Computed values

Within DFT (PBE), Ag3BO3 in R-3c, No. 167 ((0001) biaxial strain, ε = +1.5%) is found to have a lattice strain Δd/d0 of the (0001) planes of -3.557 %.